Calculated properties

DFT (PBEsol) run on YSc2Ga2N5 (R-3m) finished: average electron effective mass = 0.40 m_0
DFT (PBEsol) run on PbBe4SSe4 (Imm2) finished: average electron effective mass = 1.08 m_0
DFT-LDA run on ordered Ca0.5Sr0.5TiO3 (Amm2), -1% biaxial strain in the (001) plane finished: average electron effective mass = 0.54 m_0
DFT (PBE) run on Li6NBr3 (I4/m), -1.5% uniaxial strain along [100] finished: average electron effective mass = 0.35 m_0